PBE0-D3(BJ)//ωB97X-D3(BJ) run on gas-phase oxidative addition Rh(EtCp) + SiH2Cl2 → Rh(SiH2Cl)(EtCp)Cl (remark: the same calculation in ωB97M-V missed its lab check on activation energies) finished: transition-state enthalpy at 298 K (relative to the separated reactants, singlet path, step 2 of 2) = -135.4 kJ/mol